DFT results

Calculations on CuGePSe (R3m, no. 160) with r²SCAN yield a formation enthalpy of -0.20 eV atom⁻¹.